Computed values

| Compound | System | Functional | Remark | Work function φ [eV] |
|---|---|---|---|---|
| nickel hexathiohypodiphosphate (NiPS3) | nanosheet, strained +4.5% along both in-plane axes | optB88-vdW | doubtful | 5.4 |
| NaGaSSe | nanosheet, in the unit cell of InGaSSe | r2SCAN+D4 | doubtful | 5.5 |
| NbWS2Se2 | nanosheet | DFT (LDA) | doubtful | 6.0 |
| VMoS4 | nanosheet, in the unit cell of WMoS4 | DFT-PBE | - | 5.9 |
| vanadium(IV) selenide (VSe2) | nanosheet, in the unit cell of TaSe2 | DFT-PBE | - | 5.2 |
| ordered TiSTe0.75Se0.25 | nanosheet | DFT-PBE | - | 4.7 |
| VSnSe4 | sheet, +2% uniaxial strain along a shortest lattice vector, other dimensions held | DFT-PBEsol | - | 5.5 |
| GeSSe | nanosheet | DFT-PBEsol | doubtful | 5.6 |
| tungsten(IV) telluride (WTe2) | nanosheet | DFT-PBEsol | - | 4.4 |
| TaWTe4 | nanosheet | DFT-PBE | - | 4.9 |
| HfMoTe4 | nanosheet | PW91 | - | 5.2 |
| ordered ReSeS0.5Te0.5 | nanosheet | DFT-PBEsol | doubtful | 4.0 |